crystal; space group; method; result
orthorhombic Cs2MgI3Br; Immm; r²SCAN; avg. NN distance (I) 2.941 Å
triclinic CsYIn2I2Br4; P1; PBEsol; avg. NN distance (I) 3.058 Å
monoclinic Cs2ThIBr5; Cm; r²SCAN; "avg. NN distance (I) 3.093 Å; avg. NN distance (Br) 2.838 Å"
Cu2TeI5Br; P1; r2SCAN+D3(BJ); avg. NN distance (I) 2.500 Å
K2CaI4; C2/m; r²SCAN; avg. NN distance (I) 3.134 Å
orthorhombic Cs2PbClI3Br2; Fmm2; r²SCAN; avg. NN distance (I) 2.950 Å
triclinic NiSe6IBr; P1; r2SCAN+rVV10; avg. NN distance (I) 2.500 Å
monoclinic KI2; C2/m; PBEsol; avg. NN distance (I) 3.072 Å
monoclinic Cs2ThI4Br2; C2/m; r²SCAN; "avg. NN distance (I) 3.089 Å; avg. NN distance (Br) 2.812 Å"
triclinic ordered WOI2.5Br1.5; P1; r2SCAN+rVV10; avg. NN distance (I) 2.689 Å